Simulation summary

Compound & Space group & Functional & Formation energy [eV/atom] & measured \\
\hline
h-ferroferric oxide & Cmcm & r²SCAN+U & -1.56 & Fe3O4 (magnetite, Fd-3m): formation enthalpy -1120.9 kJ/mol, or -1.6596 eV/atom (298.15 K) \\